Experiment gives CoSi2 (Fm-3m) a formation enthalpy of -24.6 kcal/mol (298 K). At the DFT (r2SCAN) level, CoSi2 [I4/mmm] (remark: doubtful: it includes the strain energy of another functional's geometry) shows an E_form of 0.03 eV atom⁻¹.